First-principles data

clean InAs(110) slab, band of the C-H stretch of CH3 bonded to N (the higher in wavenumber of 2 such; 2 modes per cell) at the reacting site after the step SiMe3(NMe2) → SiMe3* + NMe2*, 1.6 nm² supercell | rev-vdW-DF2 (remark: not checked against measurements; the product may have lower forms) | absolute IR intensity A per cell (E-field perpendicular to the surface): 93 km/mol
amorphous In-Ga-Zn-O (In:Ga:Zn = 10:1:1), In atom (bonded to 6 O; 3.86 Å from the defect) at an O vacancy (charge +2; the missing O was bonded to 4 In; nearest metals In at 2.1 Å, In at 2.2 Å, In at 2.5 Å, In at 2.7 Å and In at 3.0 Å) | DFT (r2SCAN) (remark: such values missed their lab check, which had only other elements; a learned potential made the glass; includes a lasting rearrangement of the glass) | ¹¹⁵In NMR quadrupolar coupling parameter C_Q: -176 MHz | η (EFG): 0.39
isolated Co adatom on Ru(0001) whose top layer contains Ti at a fraction of 1/4 | r2SCAN+rVV10 (remark: not checked against measurements; the added element's arrangement is assumed) | hopping barrier along the easiest diffusion direction: 0.646 eV
N occupying a subsurface interstitial site under the tetragonal MoSi2(110) surface with mixed Mo/Si termination, weakest-bound of 3 N_ads per cell (5.6 nm⁻²) taken to its lowest-energy site with depth between 2.15 and 4.3 Å, the rest remaining N_ads | RPBE on rescaled rev-vdW-DF2 geometries (remark: the same calculation in rev-vdW-DF2 missed its lab check on pure metals) | energy with respect to surface-adsorbed N: 2.86 eV
CH4 adsorbate on a hydroxylated monoclinic ZrO2(001) surface with a bridging OH coverage of 7.5 per nm², non-dissociative adsorption, θ = 0.93 nm⁻² | r2SCAN+rVV10 (remark: not checked against measurements) | adsorption energy (negative if bound): -0.23 eV
nickel disilicide (NiSi2) [Fm-3m, No. 225], interstitial nitrogen, p(N2) = 1 bar, compound formation neglected | PBEsol on rescaled r2SCAN geometries (remark: not checked against measurements) | log₁₀ ceq (dissolved N atoms per host atom, T = 100 °C): -22.8 | log₁₀ ceq (dissolved N atoms per host atom, T = 400 °C): -14.3 | log₁₀ ceq (dissolved N atoms per host atom, T = 800 °C): -10.2
clean RuO2(110), ordered monolayer of the thiol C18H38S (R-SH → RS* + H*, R = octadecyl, H* on a surface anion), surface density 5.1 molecules per nm², 2 in each cell | r2SCAN+rVV10 on rev-vdW-DF2 geometries (remark: this kind of calculation missed its lab check; r2SCAN+rVV10's magnetism here may be an artefact; such changes were mostly too negative; without spin, though the layer may be magnetic) | WF shift vs. uncoated substrate: -2.06 eV
OH-terminated amorphous InGaZnO4 (6.9 OH nm⁻²), O atom (in C4H13N2OSn; bonded to H and Sn; donating an H bond to O) of the adsorbed product of the step O-Sn(NMe2)3* + H2O → O-Sn(NMe2)2(OH)* + HNMe2 (earlier: Sn(NMe2)4 binds at O-H and loses NMe2 as HNMe2), adsorbate coverage of 0.86 per nm² | r2SCAN+rVV10 (remark: one small patch, and a learned potential made the glass; the surface is metastable, as it has a lower form; the product may have lower forms) | O–H bond length: 0.96 Å | O–Sn bond length: 2.01 Å | H-bond distance between its own H and the accepting O atom: 2.29 Å | height above the topmost non-hydrogen atom of the adsorbate-free surface: 0.7 Å
disilicon dinitride oxide (Si2N2O) [Cmc2_1, No. 36], oxygen on the nitrogen site adjacent to nitrogen on the oxygen site, charge +1, spin 1/2, about C1 symmetry, nucleus: N with 3 Si at 1.72 Å, 2.68 Å from the atom with the most spin | r2SCAN on HSE06 geometries (remark: in a test radical the isotropic part was over 25% off the all-electron value) | a_iso(¹⁴N): 9.45 MHz | ¹⁴N dipolar HFCC A_dip (A∥ = A_iso + 2A_dip): 3.95 MHz
aqueous cleavage of the Si-O bond of Si(OH)2F-OH by HF2⁻ with NH4⁺, 3 additional explicit water molecules, 1 M preassociated etchant, associative pathway | ωB97M-V/SMD//B3LYP-D4 (remark: this method missed its lab check) | ΔG‡ at 25 °C (maximum rise in G from the reactants or any prior minimum): 29.4 kJ mol⁻¹ | log10 of the Eyring rate constant per bond (s⁻¹) at 25 °C and 1 M preassociated etchant: 7.6
(100)-oriented Si0.5Ge0.5 in the 2×1 dimer reconstruction with one chemisorbed Cl at every dimer atom, O atom (in O3Ru; bonded to Ru, and to 2 Si of the surface) of reacted RuO4 (split into O2Ru (on Ge and Si), O (on Ge and Si) and O (on Si)), adsorbate coverage of 0.82 per nm² | r2SCAN+rVV10 (remark: one random arrangement of the alloy; other products may be lower) | O–Ru bond length: 2.22 Å | O(adsorbate)-Si(surface) bond distance: 1.69 Å | height above the topmost non-hydrogen atom of the adsorbate-free surface: -2.0 Å
reaction Ir(CH2CHCH2)(CO)3(g) + 1/2 O3(g) → Ir(s) + CH2CCH2(g) + 3 CO(g) + 1/2 O2(g) + 1/2 H2O(g) | optB88-vdW//rev-vdW-DF2 (remark: this method missed its lab check, putting depositions too far uphill) | electronic contribution to the reaction energy: 1.28 eV | Gibbs free energy of reaction at 200 °C and 1 bar partial pressure of each gas: -1.37 eV | Gibbs free energy of reaction at 300 °C and 1 bar partial pressure of each gas: -1.88 eV | Gibbs free energy of reaction at 400 °C and 1 bar partial pressure of each gas: -2.37 eV
Mo_4 cluster on a 1T-SnS2 monolayer, best structure from the search, no reaction with the substrate | r2SCAN+rVV10 (remark: this method missed its lab check; rests on an intact structure that is metastable against reacting with the surface) | Eb = [n E_adatom/slab − E_cluster/slab − (n − 1) E_slab]/n: -0.42 eV
cubic yttria [Ia-3, No. 206], interstitial hydrogen adjacent to a zirconium dopant on an yttrium site, charge -1, spin 1/2, on the Y site with 6 O at a mean 2.28 Å, about C1 symmetry, nucleus: O with 1 Zr at 2.15 Å and 3 Y at 2.26 to 2.36 Å, 2.15 Å from the atom with the most spin | r2SCAN on HSE06 geometries | ¹⁷O quadrupolar coupling constant CQ: -0.81 MHz | spin density integrated over the atom's Voronoi cell: 0.058 electrons
gas-phase ligand-exchange reaction WO(CH3)3Cl + Al(CH3)3 → WO(CH3)4 + Al(CH3)2Cl | ωB97X-D3(BJ) | ΔS of reaction at 1 bar and 298 K: 7.7 J/(mol K) | ΔZPVE from reactants to products: -3.2 kJ mol⁻¹
gaseous AsOBr3, name: tribromooxoarsenic | binary-encounter-Bethe (BEB) theory on G0W0 levels//ωB97X-D3(BJ) (remark: not checked against measurements) | total electron-impact ionization cross section Q_ion(100 eV): 16.0 Å² | total electron-impact ionization cross section Q_ion(200 eV): 12.3 Å² | total electron-impact ionization cross section Q_ion(500 eV): 7.00 Å² | total electron-impact ionization cross section Q_ion(1000 eV): 4.19 Å²
H3O⁺-promoted hydrolysis of the Si–O bond in the Zr silicate model cluster SiF3-OZr(OH)3 in water, 3 extra explicit H2O, [etchant] = 1 M, associative pathway | LC-ωPBE-D3(BJ)/SMD//B3LYP-D4 (remark: this method missed its lab check; includes the metal's uptake of water; the metal may hold too few waters; forms with a further bridge, which can be much lower, were left out) | relative Gibbs energy of the pre-reactive complex (25 °C, separated reactants as zero): -47.3 kJ mol⁻¹ | ΔG‡(TS1) vs. separated reactants (Si–O formation + H transfer, 25 °C): -12.9 kJ mol⁻¹ | Gibbs free energy at 25 °C of adduct intermediate Int1 referenced to the infinitely separated reactants: -41.7 kJ mol⁻¹ | relative Gibbs energy of TS2 (hydrogen transfer, 25 °C, separated reactants as zero): 4.4 kJ mol⁻¹ | free energy of intermediate 2 (an adduct) with respect to the isolated reactants at 25 °C: -25.0 kJ mol⁻¹ | G(TS3, Si-O breaking) − ΣG(isolated reactants) at 25 °C: -1.1 kJ mol⁻¹
a-La2O3/a-SiO2 interface with a nearby oxygen vacancy, a-La2O3 side of interface 1, d = 0.5 Å | DFT (r2SCAN) (remark: one site in one model; a nearby site is lower; a lower state of another sort isn't counted; includes a wider rearrangement of the stack; a lower structure may be missing; the same calculation in HSE06 missed its lab check) | ε(+2/0) − E_VBM, a-La2O3: 2.16 eV
interstitial O near the interface of amorphous HfO2 on amorphous Al2O3, 1.5 Å into the amorphous Al2O3 from interface 1, bonded to 2 O at charge +2, bonded to 2 Al + 1 Hf at charge -2 | HISS (remark: one site in one model; a metastable level in HSE06; not converged with the cell's size; the same calculation in HSE06 missed its lab check) | ε(0/-1) − E_VBM, a-HfO2: 3.41 eV | ε(-1/-2) − E_VBM, a-HfO2: 1.62 eV
gaseous Ti(C13H21)2H (C13H21 has SMILES Cc1c(C)c(C)[c-](C(C)(C)C)c1C), from the crystal with space group P-1, 4 formula units per primitive cell, an ordered model of a disordered crystal | rev-vdW-DF2 | total dipole moment: 1.73 D | average length of the Ti–C bonds: 2.359 Å
amorphous In-Ga-Zn-O (In:Ga:Zn = 1:1:4), O atom (bonded to 2 In and 2 Zn at 2.00 to 2.34 Å), quenched sample no. 5, free of defects | LAK on r2SCAN geometries (remark: such values missed their lab check; a learned potential made the glass) | C_Q(¹⁷O): -1.07 MHz
gallium diffusion along the Σ5 (210)[001] symmetric tilt grain boundary in fcc rhodium | DFT (r2SCAN) (remark: this method missed its lab check) | Ea along [001], with any defect formation energy included: 1.79 eV | Ea along [1-20], with any defect formation energy included: 2.33 eV | activation energy in the easiest direction minus the bulk value: -1.58 eV | ΔQ + E_seg for the direction of lowest activation energy, with ΔQ = Qgb − Q_bulk: -2.04 eV
diamond cubic silicon [Fd-3m, No. 227], interstitial oxygen adjacent to substitutional tellurium, charge +1, spin 1/2, about Cs symmetry, nucleus: Si with 4 Si at 2.35 to 2.36 Å, 3.63 Å from the atom with the most spin, mean of 2 alike | hybrid DFT (HSE06) (remark: probably depends on the cell's size; rough, as it's sensitive to the k-mesh; the isotropic part lacks core polarization) | isotropic HFCC of ²⁹Si: -15.6 MHz | ²⁹Si dipolar hyperfine coupling T (A∥ = a_iso + 2T): -0.59 MHz
CH3I* → CH3* + I* step on the (101) face of Al/Cu-terminated θ-CuAl2 | harmonic transition-state theory on optB88-vdW//rev-vdW-DF2 (remark: the same calculation in rev-vdW-DF2 missed its lab check on barriers) | base-10 logarithm of the forward reaction rate constant in s⁻¹ at 200 °C: 6.1 | base-10 logarithm of the forward reaction rate constant in s⁻¹ at 300 °C: 7.2 | base-10 logarithm of the forward reaction rate constant in s⁻¹ at 400 °C: 8.0 | log10 of the reverse rate coefficient in s⁻¹ per surface site at 300 °C, for unit coverages of the reacting species: -7.5 | log10 of the reaction probability per incident gas molecule at 300 °C: -3.7
carbon (C) [Fd-3m, No. 227], interstitial hydrogen adjacent to substitutional germanium, charge +1, C1 symmetry, local vibrational mode: the 2nd highest of 2 | DFT (r2SCAN) | harmonic frequency shift on replacing the defect's hydrogen with deuterium: -229.4 1/cm | ratio of harmonic wavenumbers before and after replacing the H atom in the defect with deuterium: 1.163
wurtzite GaN with Mg on 37.5% of the cation sites and Mo on 12.5% of the cation sites, stress-free, one quasi-random Ga24Mg18Mo6N48 cell | r2SCAN+rVV10 | volume per cation: 24.38 Å^3 | c/a axial ratio: 1.577 | mean dimensionless internal parameter, u: 0.3896
monoclinic gallium(III) oxide, iron dopant on a gallium site adjacent to a calcium dopant on a gallium site, energetically preferred configuration in each charge state | DFT (r2SCAN) (remark: not checked against measurements) | ΔV_rel (q = +1, EF = EV): 8.0 Å^3 | V_rel (q = +1, EF = CBM): 15.2 Å^3
Ni3Sn4 [C2/m, No. 12], Ni3Sn4-type structure, b < c < a setting, β = 105°, uniaxial tension along [100], all other stress components relaxed | DFT (r2SCAN) (remark: not checked against measurements) | engineering strain at the peak of the tensile stress–strain curve: 13.1 %
amorphous In-Ga-Zn oxide (In:Ga:Zn = 2:1:3), In atom (neighbours O at 2.09, 2.21, 2.21, 2.23 and 2.37 Å; H at 1.88 Å; nearest metal Zn at 2.95 Å; 1.88 Å from the defect) at an O vacancy holding one H (charge -1; as H on metal; the missing O was bonded to 2 In, 1 Ga and 1 Zn; nearest metals In at 2.0 Å, In at 2.2 Å, Zn at 2.5 Å, Ga at 3.0 Å and Zn at 3.1 Å) | HSE06 on r2SCAN geometries (remark: such values missed their lab check, which had only other elements; a learned potential made the glass; metals trap two of the electrons, and in HSE06 such forms are almost never as stable as charge +1) | ¹¹⁵In NMR quadrupolar coupling parameter C_Q: -270 MHz | η (EFG): 0.68
HZO (HfZrO4) [Pc, No. 7], tantalum dopant on a hafnium site adjacent to a fluorine dopant on an oxygen site, polar orthorhombic phase, Hf and Zr in alternate (001) planes, charge -1, spin 1/2, on the O site with 2 Hf and 2 Zr at a mean 2.19 Å, about C1 symmetry, nucleus: Zr with 7 O at 2.04 to 2.31 Å, 3.17 Å from the atom with the most spin | PBEsol on HSE06 geometries (remark: not checked against measurements; this charge is never the stable one) | quadrupolar coupling constant of ⁹¹Zr: -24.9 MHz
ML GeS (structure type: SnS), at +4% strain along the zigzag axis with the other axis held, in a form that is relaxed from a start with the two planes slid opposite ways, and the metals close together between the chalcogens, on the polar form's lattice | DFT (r2SCAN) (remark: not checked against measurements) | relative energy (polar phase set to zero): 15.76 meV per 4-atom cell
vanadium aluminum carbide (V2AlC) [P6_3/mmc, No. 194], iron interstitial migration | RPBE on r2SCAN geometries (remark: not checked against measurements) | migration energy in the (001) plane: 0.24 eV | upper-bound activation energy for migration in three dimensions: 4.26 eV | formation energy of the highest transition state for Fe migration, referenced to bulk Fe: 3.05 eV